At the HSE06+D3 level, α-krypton difluoride (pressure: 4 GPa) shows an electron effective mass m* of 0.92 mₑ. At the HLE16 level, AgCuAlInSe4 (I-4) shows an electron effective mass m* of 0.19 mₑ. According to PBEsol, magnesium vanadium oxide (MgV2O5) (Cmcm) (uniaxially strained by +2.4% along [001], zero transverse strain) (remark: doubtful) has an electron effective mass m* of 2.26 mₑ. At the HSE06 level, Mg2V2O7 (magnesium pyrovanadate) (P-1) (uniaxially strained by +1% along [010], zero transverse strain) (remark: doubtful) shows an electron effective mass m* of 3.97 mₑ. According to r2SCAN, calcium chromium vanadium oxide (Ca2CrVO6) (C2/m) (constrained to the Ca2CrTaO6 lattice) (remark: doubtful) has an electron effective mass m* of 1.01 mₑ. According to HSE06, K3Na2AuO2Te (P-4m2) (-1% (001) biaxial strain) has an electron effective mass m* of 1.00 mₑ. According to HSE06+D3, carbon dioxide phase III has an electron effective mass m* of 0.71 mₑ. According to LDA, C2H6N10O2 (P-1) (pressure: 1.5 GPa) (remark: doubtful) has an electron effective mass m* of 3.54 mₑ. At the vdW-DF-cx level, magnesium mercury zinc selenide (MgHg2Zn3Se6) (Pmm2) shows an electron effective mass m* of 0.07 mₑ. At the LDA level, a two-dimensional (2D) nanosheet of NbSe2Cl2 (uniaxially strained in-plane by +1%, normal to a shortest lattice vector) shows an electron effective mass m* of 1.40 mₑ. According to PBEsol+D3, BiOF (bismuth oxyfluoride) (R-3m) (shear strain of +3% between the [1-100] and [0001] directions) (remark: doubtful) has an electron effective mass m* of 0.56 mₑ. According to HSE06, Li3UO4 (P2/c) (remark: doubtful) has an electron effective mass m* of 6.28 mₑ. According to HSE06+D3, SnH2F2 (C2/c) (pressure: 2 GPa) (remark: doubtful: it relaxed to a cell whose proportions differ from the given one's by over 8%) has an electron effective mass m* of 0.79 mₑ. According to r2SCAN, Cs4Li2PBi (Amm2) has an electron effective mass m* of 0.21 mₑ. At the TASK level, Ag2In2STe3 (C2) shows an electron effective mass m* of 0.13 mₑ. At the LDA level, C2H6Zn (P21/c) shows an electron effective mass m* of 0.62 mₑ.